DFT (r2SCAN) predicts that Sc3Ir2 in I4/mmm has a net magnetization of 0.00 μB per atom.

HSE06+D3 predicts that GeAs2Te4 in R-3m has a net magnetization of 0.00 μB per atom.

r2SCAN+rVV10 predicts that ScMnGe in P-62m has a net magnetization of 0.00 μB per atom.

DFT (r2SCAN) gives Ac4P3S in Cmmm a net magnetization of 0.00 μB per atom.

r2SCANh predicts that LiSr2InB4O10 in P21/c has a net magnetization of 0.00 μB per atom.

DFT (r2SCAN) predicts that V8Mo4Cr in C2/m has a net magnetization of 0.00 μB per atom.

DFT (r2SCAN) predicts that Fe13Co3 in P4/mmm has a net magnetization of 2.48 μB per atom.

HSEsol gives Li2CdTiO4 in P2/c a net magnetization of 0.00 μB per atom.

DFT (r2SCAN) gives L-Mg2NF a net magnetization of 0.00 μB per atom.

DFT (r2SCAN) gives layered perovskite Ca3Ti2O7 a net magnetization of 0.00 μB per atom.

r2SCAN+rVV10 gives Ca4Au5Ge3 in Pm a net magnetization of 0.00 μB per atom.

DFT (r2SCAN) predicts that BaSn(BO3)2 in R-3 has a net magnetization of 0.00 μB per atom.

r2SCAN+rVV10 gives Ba2InO4 in I4/mmm a net magnetization of 0.14 μB per atom.

r2SCAN+rVV10 gives Bi2Ge3Te6 in R3m a net magnetization of 0.00 μB per atom.

DFT (r2SCAN) gives FeRhS4 in P21/c a net magnetization of 0.14 μB per atom.

DFT (r2SCAN) predicts that wurtzite-stannite Ag2ZnGeS4 has a net magnetization of 0.00 μB per atom.